Formula & Case & Functional & Remark & Result \\
\hline
BuSH adsorbed on bare cubic TaN(100), distorted & coverage 0.65 × 10¹⁴ cm⁻², molecular state & r²SCAN+rVV10 & the thin slab distorts; the surface is metastable, as it has a lower form & surface deformation energy 0.14 eV; adsorbate distortion energy 0.05 eV; interaction energy of the strained adsorbate and surface in the distortion/interaction analysis -1.57 eV; change in nonlocal dispersion energy on adsorption -0.54 eV \\
atomic N adsorbed on amorphous Al2O3 with 7.2 F per nm² & surface coverage 0.90 /nm² & r²SCAN+rVV10 & one small patch, and a learned potential made the glass; the surface is metastable, as it has a lower form; a bond of the surface opens & surface deformation energy 4.54 eV; interaction energy of the strained adsorbate and surface in the distortion/interaction analysis -6.41 eV; change in nonlocal dispersion energy on adsorption -0.08 eV; change in vibrational zero-point energy (ZPE) due to adsorption 0.12 eV; maximum adsorbate vibrational wavenumber (harmonic approximation) 1230 cm-1 \\
H2O2 adsorbed on fluorinated wurtzite ZnO(10-10), with 11.9 F per nm² & coverage 0.75 per nm², intact & r²SCAN+rVV10 & the surface is metastable, as it has a lower form & surface deformation energy 0.57 eV; adsorbate distortion energy 0.18 eV; interaction energy of the strained adsorbate and surface in the distortion/interaction analysis -1.93 eV; change in nonlocal dispersion energy on adsorption -0.23 eV; change in vibrational zero-point energy (ZPE) due to adsorption 0.08 eV; maximum adsorbate vibrational wavenumber (harmonic approximation) 3499 cm-1 \\
GaEt3 adsorbed on a free sheet of graphene & coverage 0.77 × 10¹⁴ cm⁻², molecular state & r²SCAN+rVV10 & - & surface deformation energy 0.00 eV; adsorbate distortion energy 0.01 eV; interaction energy of the strained adsorbate and surface in the distortion/interaction analysis -0.70 eV; change in nonlocal dispersion energy on adsorption -0.45 eV \\
phenol adsorbed on a free monolayer of MoS2 & coverage 0.72 × 10¹⁴ cm⁻², molecular state & r²SCAN+rVV10 & - & surface deformation energy 0.00 eV; adsorbate distortion energy 0.00 eV; interaction energy of the strained adsorbate and surface in the distortion/interaction analysis -0.58 eV; change in nonlocal dispersion energy on adsorption -0.39 eV \\
MeOH adsorbed on amorphous Si2N2O with 1.7 NH2, 3.4 OH and 3.4 NH per nm² & coverage 0.85 × 10¹⁴ cm⁻², molecular state & r²SCAN+rVV10 & one small patch, and a learned potential made the glass; the surface is metastable, as it has a lower form & surface deformation energy 0.17 eV; adsorbate distortion energy 0.03 eV; interaction energy of the strained adsorbate and surface in the distortion/interaction analysis -1.16 eV; change in nonlocal dispersion energy on adsorption -0.15 eV; change in vibrational zero-point energy (ZPE) due to adsorption 0.06 eV; maximum adsorbate vibrational wavenumber (harmonic approximation) 3196 cm-1 \\
Ru(EtCp)2 adsorbed on Ge(100)-(2×1), with one Cl on each dimer atom & coverage 0.78 × 10¹⁴ cm⁻², molecular state & r²SCAN+rVV10 & the gap nearly closes, so it's sensitive to the cell and method & surface deformation energy 0.01 eV; adsorbate distortion energy 0.04 eV; interaction energy of the strained adsorbate and surface in the distortion/interaction analysis -0.71 eV; change in nonlocal dispersion energy on adsorption -0.49 eV \\
Si$_{2}$H$_{6}$ adsorbate on a clean AlN(10-10) substrate & coverage 1.08 × 10¹⁴ cm⁻², molecular state & r²SCAN+rVV10 & at best metastable, as a reacted form is lower in r2SCAN+rVV10 & surface deformation energy 0.06 eV; adsorbate distortion energy 0.15 eV; interaction energy of the strained adsorbate and surface in the distortion/interaction analysis -1.06 eV; change in nonlocal dispersion energy on adsorption -0.29 eV \\
MeOH adsorbed on TiN(111), with a full layer of O in the places of the next N & coverage 1.08 × 10¹⁴ cm⁻², molecular state & r²SCAN+rVV10 & an idealized termination & surface deformation energy 0.59 eV; adsorbate distortion energy 0.02 eV; interaction energy of the strained adsorbate and surface in the distortion/interaction analysis -1.10 eV; change in nonlocal dispersion energy on adsorption -0.19 eV; change in vibrational zero-point energy (ZPE) due to adsorption 0.08 eV; maximum adsorbate vibrational wavenumber (harmonic approximation) 3771 cm-1 \\
EtOH adsorbed on Si(100)-(2×1), with one H on each dimer atom & coverage 0.85 × 10¹⁴ cm⁻², molecular state & r²SCAN+rVV10 & - & surface deformation energy 0.01 eV; adsorbate distortion energy 0.01 eV; interaction energy of the strained adsorbate and surface in the distortion/interaction analysis -0.35 eV; change in nonlocal dispersion energy on adsorption -0.19 eV \\
InMe2(OiPr) adsorbed on bare Cu(111) & coverage 0.67 × 10¹⁴ cm⁻², molecular state & r²SCAN+rVV10 & at best metastable, as a reacted form is lower in r2SCAN+rVV10 & surface deformation energy 0.13 eV; adsorbate distortion energy 1.34 eV; interaction energy of the strained adsorbate and surface in the distortion/interaction analysis -3.69 eV; change in nonlocal dispersion energy on adsorption -0.72 eV \\
NO on a (2×2)-O overlayer at hcp hollows on Ru(0001), θ_O = 1/4 ML & coverage 0.99 × 10¹⁴ cm⁻², molecular state & r²SCAN+rVV10 & - & surface deformation energy 0.51 eV; adsorbate distortion energy 0.00 eV; interaction energy of the strained adsorbate and surface in the distortion/interaction analysis -3.23 eV; change in nonlocal dispersion energy on adsorption -0.17 eV; change in vibrational zero-point energy (ZPE) due to adsorption 0.09 eV; maximum adsorbate vibrational wavenumber (harmonic approximation) 1847 cm-1 \\